Computed values

Compound, Symmetry, Case, Theory, D(E) averaged from about 0.4 eV below to about 0.4 eV above E_F [states/eV per atom]
Cu2GeTe3, Cc, "Pb substituting for Ge, 1 in 6", DFT (r2SCAN), 0.252